Computed values

surface decomposition of CH3O* to CH3* + O* on the Si termination of tetragonal-phase WSi2(112) / harmonic transition-state theory on rev-vdW-DF2 (remark: this method missed its lab check on barriers; the surface itself rearranges) / log10(kf/s⁻¹) at 200 °C -6.5 / log10(kf/s⁻¹) at 300 °C -3.0 / log10(kf/s⁻¹) at 400 °C -0.4 / log10 of the reverse rate coefficient in s⁻¹ per surface site at 300 °C, for unit coverages of the reacting species -11.8
isolated neutral B–La atom pair, lowest of the calculated electronic states / scalar-relativistic r2SCAN / HOMO eigenvalue at an interatomic distance of 0.45 Å -3.11 eV / HOMO eigenvalue at an interatomic distance of 0.5 Å -3.02 eV / HOMO eigenvalue at an interatomic distance of 0.6 Å -2.93 eV / HOMO eigenvalue at an interatomic distance of 0.7 Å -2.67 eV / HOMO eigenvalue at an interatomic distance of 0.8 Å -3.32 eV / HOMO eigenvalue at an interatomic distance of 0.9 Å -3.83 eV
Ru (0001), bare, reaction MoCl5 → MoCl4* + Cl* at a full inhibitor layer of aniline (bound by aniline → C6H6N* + ½ H2; 1.9 per nm²), 1.57 nm² supercell / r2SCAN+rVV10 (remark: not checked against measurements; an unconfirmed saddle; the inhibitors move aside, over an unknown barrier) / ETS − E(separated reactants) -4.42 eV / transition-state destabilization by the inhibitor (positive if raised), inhibited minus uninhibited surface at their respective best sites 1.40 eV
gaseous P(SH), name: (sulfanyl)phosphorus / ωB97X-D3(BJ) (remark: a ground state's spin is unsure) / mode 1 harmonic frequency (3 modes sorted low to high) 546 cm^-1 / mode 2 harmonic frequency (3 modes sorted low to high) 745 cm^-1 / mode 3 harmonic frequency (3 modes sorted low to high) 2717 cm^-1
elementary step cyclo[CCCH2CH2CHCHCH2CH]* + O* -> cyclo[CCCH2CHCHCHCH2CH]* + OH* on the Rh(211) surface / rev-vdW-DF2 / r(C···H) of the scissile bond in the transition structure 1.38 Å / dTS(H-O), forming bond 1.20 Å / imaginary frequency of the transition state (magnitude, rigid slab) 1307 cm^-1 / Bader charge on the adsorbate in the transition state (net) -0.94 e / ZPE difference between transition state and initial state -0.17 eV
2H-AlN, As(Al) center, neutral charge state / r2SCAN + T-matrix (remark: not checked against measurements) / resonant frequency of phonon–defect scattering 3.5 THz
gaseous W(NH3), name: amminetungsten / CCSD(T)//ωB97X-D3(BJ) (remark: not checked against measurements) / VIE 6.05 eV / adiabatic ionisation potential (AIP) 6.06 eV / adiabatic electron affinity (anion is a weakly bound complex of fragments) 0.25 eV / negative-ion vertical detachment energy (ion made up of loosely held fragments) 1.28 eV
gaseous SiCl3(hmds), hmds: bis(trimethylsilyl)amido / PBE0-D3(BJ) / central-atom-to-ligand Si-Cl distance 2.043 Å / central-atom-to-ligand Si-N distance 1.688 Å / q_IAO of the central Si 1.23 e / Bader charge of the central Si atom 3.01 e